formula, space group, functional, remark, heat of formation [eV/atom]
ZrSnMoO6, Cm, rMS-RPBEl, doubtful: it includes the strain energy of another functional's geometry, -2.0
C2H4Sb4, P21/c, rVV10, -, 0.7
CrFe3Se4, P-43m, MACE-MPA-0 (machine-learned potential), -, -0.2
AuScBrI3, P1, r²SCAN+rVV10, -, -1.2
Ni6NAsBi2, Fm-3m, MACE-MPA-0 (machine-learned potential), -, 0.0
Mg2Cd3S4Te, R3m, PET-OMat-S (machine-learned potential), -, -0.8
TaMo3Se6Te2, P-6m2, rev-vdW-DF2, -, -0.5
Hf3GeO8, Cmmm, r2SCAN, -, -3.0